RPBE predicts that the (001) surface of Er2NiBi2 [P-4m2] has an adsorption energy of C by RPBE of 3.97 eV, an adsorption energy of CH3 by RPBE of 1.18 eV and an adsorption energy of C less that of CH3 by RPBE of 2.79 eV. RPBE gives the (110) surface of NiAsP [Pmn21] an adsorption energy of C by RPBE of 3.44 eV, an adsorption energy of CH3 by RPBE of 0.33 eV and an adsorption energy of C less that of CH3 by RPBE of 3.11 eV. RPBE gives P1 Pt1 Tb1(0001) [P-6m2] an adsorption energy of C by RPBE of 2.79 eV. RPBE predicts that As4 P2 Pb1 Pt4(001) [Cc] has an adsorption energy of C by RPBE of 3.62 eV, an adsorption energy of CH3 by RPBE of 0.20 eV and an adsorption energy of C less that of CH3 by RPBE of 3.42 eV. RPBE gives the (001) surface of Ho2NiSb2 [P-4m2] an adsorption energy of C by RPBE of 3.74 eV, an adsorption energy of CH3 by RPBE of 1.22 eV and an adsorption energy of C less that of CH3 by RPBE of 2.52 eV. RPBE gives the (0001) surface of Pd2PtSn3 [P63/mcm] an adsorption energy of C by RPBE of 3.09 eV. RPBE predicts that MnP-type cobalt monophosphide(011) has an adsorption energy of C by RPBE of 3.20 eV, an adsorption energy of CH3 by RPBE of 0.36 eV and an adsorption energy of C less that of CH3 by RPBE of 2.83 eV. RPBE gives Cu1 Sc1 Sn1(10-12) [P63mc] an adsorption energy of C by RPBE of 2.04 eV. RPBE gives Nd1 Rh2 Si2(001) [I4/mmm] an adsorption energy of C by RPBE of 2.40 eV, an adsorption energy of CH3 by RPBE of 0.14 eV and an adsorption energy of C less that of CH3 by RPBE of 2.27 eV. RPBE predicts that Ga5 Rh4(010) [C2/m] has an adsorption energy of C by RPBE of 3.23 eV, an adsorption energy of CH3 by RPBE of 0.98 eV and an adsorption energy of C less that of CH3 by RPBE of 2.24 eV. RPBE gives B1 Pt2 Y1(10-11) [P6222] an adsorption energy of C by RPBE of 2.22 eV, an adsorption energy of CH3 by RPBE of 0.24 eV and an adsorption energy of C less that of CH3 by RPBE of 1.98 eV. RPBE gives La1 Ni2 P2(103) [I4/mmm] an adsorption energy of C by RPBE of 3.47 eV, an adsorption energy of CH3 by RPBE of 0.87 eV and an adsorption energy of C less that of CH3 by RPBE of 2.60 eV. RPBE predicts that Ni1 Rh1 Si1(11-21) [P-62m] has an adsorption energy of C by RPBE of 2.38 eV. RPBE gives P4 Rh6 Sc1(20-21) [P-6] an adsorption energy of C by RPBE of 2.51 eV, an adsorption energy of O by RPBE of -0.34 eV and an adsorption energy of C less that of O by RPBE of 2.85 eV. RPBE predicts that Ga1 Ir1 Mg1(101) [Pnma] has an adsorption energy of C by RPBE of 1.78 eV, an adsorption energy of O by RPBE of -0.44 eV and an adsorption energy of C less that of O by RPBE of 2.23 eV. RPBE predicts that In1 Po1 Th1(001) [I4/mmm] has an adsorption energy of C by RPBE of 3.05 eV, an adsorption energy of CO by RPBE of -0.39 eV and an adsorption energy of C less that of CO by RPBE of 3.44 eV.